RbTlO2 [R-3m, #166]
functional: DFT (r2SCAN)
optical dielectric constant calculated with r2SCAN: 4.67